First-principles data

Within r²SCAN, Cu3OF5 in P-1 is found to have an atomic volume of 11.1 Å3/atom.